Computed values

Mo1 Zn3 in Pm-3m (with the lattice vectors of TiZn3) was studied in PBE, where its DOS within ~0.2 eV of EF equals 0.270 states/eV per atom, its arithmetic mean of the Voigt and Reuss shear moduli equals 65.68 GPa, its polycrystalline Young's modulus (Hill) equals 164.4 GPa, its C11 equals 175.6 GPa, its C12 equals 77.73 GPa and its C44 equals 80.00 GPa.

Within optB88-vdW, Al3 Cu2 Pt1 in Fmm2 (at 3 GPa) is found to have a DOS within ~0.2 eV of EF of 0.344 states/eV per atom.

Within RPBE, Ba1 Sb6 Zr1 in C2/m is found to have a DOS within ~0.2 eV of EF of 0.280 states/eV per atom.

Within PBE, C4 Si2 Ta1 Ti1 in P3m1 (-1.5% [0001] uniaxial strain) is found to have a DOS within ~0.2 eV of EF of 0.273 states/eV per atom, a strain energy of 2.651 meV atom⁻¹ and a σ (uniaxial, tension positive) of -4.378 GPa.

Within LDA, Re1 S4 W1 in P-6m2 (with the lattice vectors of TaWS4) is found to have a DOS within ~0.2 eV of EF of 0.548 states/eV per atom, a degree of spin polarisation around EF of 5.11 % and a largest local magnetic moment (spin contribution) of 0.299 μ_B.

Within PBEsol, Cu1 Li1 Pd1 in Imma (with the lattice vectors of LiAuCu) is found to have a DOS within ~0.2 eV of EF of 0.310 states/eV per atom.

Within AM05, Co1 Fe1 Ni2 in P-3m1 is found to have a DOS within ~0.2 eV of EF of 1.024 states/eV per atom, an average Fermi velocity of 2.956 10⁵ m/s, a degree of spin polarisation around EF of -62.77 % and a largest local magnetic moment (spin contribution) of 2.410 μ_B.

Within SCAN, NbWSe4 in P-6m2 is found to have a DOS within ~0.2 eV of EF of 0.439 states/eV per atom.

TiTaGe2 in P4/mmm was studied in PBEsol, where its DOS within ~0.2 eV of EF equals 0.819 states/eV per atom and its average Fermi velocity equals 3.928 10⁵ m/s.

Within PBEsol, La1 Pd1 Sb2 in P4/nmm (with the lattice vectors of LaAgSb2) is found to have a DOS within ~0.2 eV of EF of 0.782 states/eV per atom, an arithmetic mean of the Voigt and Reuss shear moduli of 29.89 GPa, a polycrystalline Young's modulus (Hill) of 77.74 GPa, a C11 of 104.9 GPa, a C12 of 50.94 GPa and a C13 of 49.91 GPa.

A 2D sheet of Mo1 O6 Te1 (+1.5% equibiaxial in-plane strain) was studied in PBE, where its DOS within ~0.2 eV of EF equals 0.250 states/eV per atom, its strain energy equals 3.335 meV atom⁻¹ and its mean in-plane stress (σxx + σyy)/2 (negative in compression) equals 1.769 N/m.

Ca1 Sb2 Zn2 in P-3m1 (at 0.5 GPa) was studied in PBE, where its DOS within ~0.2 eV of EF equals 0.040 states/eV per atom.

Within rSCAN, Al4 Co1 Ni3 in P4/mmm is found to have a DOS within ~0.2 eV of EF of 0.432 states/eV per atom.

Within LDA, Se in C2/m (at 1.5 GPa) (remark: doubtful) is found to have a DOS within ~0.2 eV of EF of 0.234 states/eV per atom.

C4 Ta2 Ti1 V1 in Pmmm (under biaxial strain of +1.6% in the (010) plane) was studied in PBE, where its DOS within ~0.2 eV of EF equals 0.386 states/eV per atom.

Within PW91, Nb in Fm-3m is found to have a DOS within ~0.2 eV of EF of 1.543 states/eV per atom and an average Fermi velocity of 4.866 10⁵ m/s.

Within LDA, CrWN2 in P-6m2 is found to have a DOS within ~0.2 eV of EF of 0.794 states/eV per atom, an average Fermi velocity of 3.447 10⁵ m/s and a largest local magnetic moment (spin contribution) of 0.000 μ_B.

N3 Nb2 Ta4 in Cm was studied in PBEsol, where its DOS within ~0.2 eV of EF equals 0.365 states/eV per atom.

Mo3 Nb1 Ta1 Ti1 in Cmm2 (+2.25% [001]/[010] shear strain) was studied in r2SCAN, where its DOS within ~0.2 eV of EF equals 0.913 states/eV per atom, its strain energy equals 2.147 meV atom⁻¹ and its shear stress τ equals 1.883 GPa.

Within PBEsol, HfTa2ZrSi4 in Pmm2 is found to have a DOS within ~0.2 eV of EF of 0.460 states/eV per atom.

Ag1 Al3 Sn1 in Cm (at 10 GPa) was studied in PBE, where its DOS within ~0.2 eV of EF equals 0.362 states/eV per atom.

Within PBE, N5 V2 W3 in P-6m2 (+2.4% [0001] uniaxial strain, lateral dimensions fixed) is found to have a DOS within ~0.2 eV of EF of 0.382 states/eV per atom, a strain energy of 12.38 meV atom⁻¹ and a σ (uniaxial, tension positive) of 16.94 GPa.

Within PBE, Sb1 Sc1 Te3 in Immm (at 4 GPa) is found to have a DOS within ~0.2 eV of EF of 0.554 states/eV per atom.

Within PBE, Mn3Co3Ge2 in Amm2 is found to have a DOS within ~0.2 eV of EF of 1.122 states/eV per atom, a degree of spin polarisation around EF of -15.19 % and a largest local magnetic moment (spin contribution) of 1.957 μ_B.